Task: estimate the r2SCAN result for TlBe2(BO3)F2 (R32).
Answer: enthalpy of formation -2.8 eV/atom

Task: estimate the HSE06 result for Pb2TeO5 (No. 15).
Answer: enthalpy of formation -1.1 eV/atom

Q: What does r2SCAN give for Ca4P2HI (R-3m)?
A: The enthalpy of formation is -1.3 eV/atom.

Experimentally, ZnCl2 (phase not stated) has a formation enthalpy of -415.05 kJ/mol (298.15 K).
Task: estimate the rev-vdW-DF2 result for HgI2-type ZnCl2.
Answer: enthalpy of formation -1.3 eV/atom